Computed values

clean Cu(111) surface, surface Cu atom (bonded to 9 Cu, and to Si and Br of the adsorbate; 0.1 Å above the adsorbate-free surface's top heavy atom) beside reacted SiH2Br2 (split into BrH2Si (on Cu) and Br (on Cu)), adsorption density 1.14 nm⁻²; r2SCAN ΔSCF on r2SCAN+rVV10 geometries (remark: its lab check passed, but had no case like this; other products may be lower); Cu 2p3/2 core-level binding energy (CLBE, Fermi-level reference, aligned to one measured peak): 932.81 eV; ΔBE(Cu 2p3/2) vs. the substrate peak: 0.01 eV; initial-state component of the Cu 2p3/2 binding energy shift with respect to the substrate line: -0.07 eV; Cu 2p3/2 core-level shift from the substrate line (final-state part only): 0.08 eV
clean Cu$_{2}$O(111) slab, surface Cu atom (bonded to O, and to Cl of the adsorbate; 0.6 Å below the adsorbate-free surface's top heavy atom) beside reacted Si2Cl6 (split into Cl4Si2 (on Cu and O) and 2 × Cl (on Cu)), adsorption density 0.81 nm⁻²; PBEsol ΔSCF on r2SCAN+rVV10 geometries (remark: its lab check passed, but had no case like this; another termination may be more stable; the surface is metastable, as it has a lower form; its calibration, in a metal, may not carry over; other products may be lower; less sure for a transition metal in a compound); BE(Cu 2p3/2) relative to E$_{vac}$ of the surface prior to adsorption (single-line experimental calibration): 937.42 eV